DFT results

Compound & System & Method & Highest filled level relative to the vacuum (on the atom's side) [eV] & Lowest empty level relative to the vacuum (on the atom's side) [eV] \\
\hline
Ti single atom on pristine GaSe monolayer, free-standing & as adsorbed, periodic sheet model with 64 atoms & r2SCAN+rVV10 & -3.68 & -3.29 \\
one Ga atom on free-standing monolayer 1H-MoS2 with two neighbouring empty S columns & where it lands, in a periodic sheet of 77 atoms & HSE06+rVV10 on r2SCAN+rVV10 geometries & -5.94 & -4.76 \\